Calculated properties

| formula | space group | method | shear modulus G [GPa] | E [GPa] | negative ratio of transverse to axial strain | density ρ [g/cm^3] | hydrostatic bulk modulus [GPa] | elastic anisotropy index Aᵁ |
|---|---|---|---|---|---|---|---|---|
| Sr2IrInN | P4/mmm | r2SCAN meta-GGA | 23.0 | 62.0 | 0.35 | 7.02 | 55.1 | 52 |
| O5OsSr2 | Pnma, #62 | r2SCAN meta-GGA | 59.1 | 148 | 0.25 | 6.84 | 98.1 | 0.10 |